First-principles data

## B$_4$PN$_3$ in No. 8
r2SCAN+rVV10 results
hole mass (harmonic mean over directions): 0.332 m_e